{"formula": "α-cristobalite SiO2(101) with 4.9 single Si-OH groups per nm²", "case": "reaction O-Sn(NMe2)3* + NH3 → O-Sn(NH2)(NMe2)2* + HNMe2 (co-reactant's ligand exchange; following O-H* + Sn(NMe2)4 → O-Sn(NMe2)3* + HNMe2; the grafted Sn is bonded to one O of the surface), A = 1.63 nm² per surface cell", "xc": "transition-state theory on rev-vdW-DF2//r2SCAN+rVV10", "remark": "r2SCAN+rVV10 missed its lab check on barriers; the products lie above the transition state", "log10 of the rate constant of crossing the barrier in s⁻¹ (from the adsorbed state, 300 °C)": 8.3, "log10 of the rate constant of crossing the barrier in s⁻¹ (from the adsorbed state, 400 °C)": 8.8}
{"formula": "H-terminated Si(001)-(2×1) under +3.0% biaxial strain", "case": "reaction SiCl2(g) + H* → SiHCl2* (insertion in a surface bond) at a surface Si atom, A = 2.51 nm² per surface cell", "xc": "transition-state theory on rev-vdW-DF2//r2SCAN+rVV10", "remark": "not checked against measurements", "log10 of the rate constant of crossing the barrier in s⁻¹ (from the adsorbed state, 800 °C)": 9.1, "log10 of the rate constant of crossing the barrier in s⁻¹ (from the adsorbed state, 1000 °C)": 9.6}
{"formula": "clean Al-adatom AlN(000-1)-(2×2) surface", "case": "reaction NH3(g) → NH2* + H* (dissociative adsorption; NH2 goes to the Al adatom and H to the N rest atom) at an adatom and the nearest rest atom (bare Al and bare N), A = 1.00 nm² per surface cell", "xc": "transition-state theory on r2SCAN+rVV10", "remark": "this method missed its lab check on barriers", "log10 of the rate constant of crossing the barrier in s⁻¹ (from the adsorbed state, 1100 °C)": 10.6, "log10 of the rate constant of crossing the barrier in s⁻¹ (from the adsorbed state, 1350 °C)": 10.8, "log10 of the rate constant of crossing the barrier in s⁻¹ (from the adsorbed state, 1600 °C)": 10.9}
{"formula": "fluorinated anatase TiO2(001), with 4.7 terminal F per nm²", "case": "etch step *TiF + *O + HF(g) + H2O(g) → *TiF-F + *O-H + H2O(g) (HF splitting its H-F bond over TiF and O, with H2O as the proton's relay), surface area of 1.28 nm² per cell", "xc": "transition-state theory on HSE06-D3(BJ)//r2SCAN+rVV10", "remark": "not checked against measurements; a barrierless path may exist; a higher saddle may lie on the way; the products lie above the transition state; the saddle covers only a later part of the step", "log10 of the rate constant of crossing the barrier in s⁻¹ (from the start of the path, 25 °C)": 11.0, "log10 of the rate constant of crossing the barrier in s⁻¹ (from the start of the path, 250 °C)": 11.6, "log10 of the rate constant of crossing the barrier in s⁻¹ (from the start of the path, 600 °C)": 11.8}
{"formula": "otherwise H-covered Si0.5Ge0.5(001)-2×1, strained to the lattice of Si (−2.0%)", "case": "reaction Si2H6(g) → SiH3* + SiH3* (dissociative adsorption; SiH3 goes to the Si atom and SiH3 to the Ge atom) at the two atoms of one dimer (bare Si and bare Ge), 2.36 nm² cell", "xc": "transition-state theory on r2SCAN+rVV10", "remark": "this method missed its lab check on barriers; one random arrangement of the alloy", "log10 of the rate constant of crossing the barrier in s⁻¹ (from the adsorbed state, 800 °C)": 9.3, "log10 of the rate constant of crossing the barrier in s⁻¹ (from the adsorbed state, 1000 °C)": 9.8}
{"formula": "otherwise clean Ge(001)-2×1, strained by −1.5% in its plane", "case": "reaction SiH2* → SiH* + H* (decomposition of an adsorbed fragment; the group's H moves to a surface Ge atom that is two bonds from its site) bridging the two atoms of one dimer (Ge and Ge), 2.48 nm² cell", "xc": "transition-state theory on rev-vdW-DF2//r2SCAN+rVV10", "remark": "r2SCAN+rVV10 missed its lab check on barriers", "log10 of the rate constant of crossing the barrier in s⁻¹ (300 °C)": 3.4, "log10 of the rate constant of crossing the barrier in s⁻¹ (400 °C)": 4.8, "log10 of the rate constant of crossing the barrier in s⁻¹ (500 °C)": 5.8}
{"formula": "GaAs(110), with one OH on each top Ga and one H on each top As", "case": "etch step *Ga + *OH + HI(g) → *Ga-I + H2O(g) (HI turning OH into H2O), surface area of 1.35 nm² per cell", "xc": "transition-state theory on ωB97M-V//r2SCAN+rVV10", "remark": "not checked against measurements; a higher saddle may lie on the way; the saddle covers only a later part of the step; the surface is metastable, as it has a lower form", "log10 of the rate constant of crossing the barrier in s⁻¹ (from the start of the path, 25 °C)": 11.4, "log10 of the rate constant of crossing the barrier in s⁻¹ (from the start of the path, 250 °C)": 11.7, "log10 of the rate constant of crossing the barrier in s⁻¹ (from the start of the path, 600 °C)": 11.9}
{"formula": "pristine Ta(110) surface", "case": "reaction Ru(dmbd)(CO)3 → Ru(dmbd)(CO)2* + CO* (dissociative adsorption; dmbd = 2,3-dimethylbutadiene), A = 1.23 nm² per surface cell", "xc": "transition-state theory on r2SCAN+rVV10", "remark": "this method missed its lab check on barriers", "log10 of the rate constant of crossing the barrier in s⁻¹ (from the adsorbed state, 100 °C)": 7.0, "log10 of the rate constant of crossing the barrier in s⁻¹ (from the adsorbed state, 200 °C)": 8.2, "log10 of the rate constant of crossing the barrier in s⁻¹ (from the adsorbed state, 300 °C)": 9.1, "log10 of the rate constant of crossing the barrier in s⁻¹ (from the adsorbed state, 400 °C)": 9.6}